Computed values

r2SCAN ΔSCF on r2SCAN+rVV10 geometries predicts that a C atom (in a molecule with no bond to the surface; bonded to 2 H, N and C; one of 8 alike) of intact adsorbed Hf(NEt2)4 on silylated SiO<sub>2</sub> (α-cristobalite, (101) face) with 2.4 –OSi(CH₃)₃ and 2.4 residual OH per nm² (at a coverage of 0.61/nm²) (remark: not checked against measurements; one of several forms of this termination) has a core-level C 1s binding-energy shift (relative to C bonded to 2 H, N and C in gaseous Hf(NEt2)4, a mean over 8 such atoms) of -0.67 eV, an initial-state part of the C 1s shift (relative to C bonded to 2 H, N and C in gaseous Hf(NEt2)4, a mean over 8 such atoms) of -0.13 eV and a final-state (screening) part of the C 1s shift (relative to C bonded to 2 H, N and C in gaseous Hf(NEt2)4, a mean over 8 such atoms) of -0.54 eV. PBEsol ΔSCF on r2SCAN+rVV10 geometries gives a C atom (in C2H5; bonded to 2 H and C, and to Hf of the surface) of the adsorbed product of the step GaEt3 → GaEt2* + Et* on bare m-HfO<sub>2</sub>(-111) surface (at a coverage of 0.76/nm²) (remark: not checked against measurements; the product may have lower forms) a C 1s CLS (zero at C attached to 3 H and C in gas-phase Et3Ga) of -2.68 eV.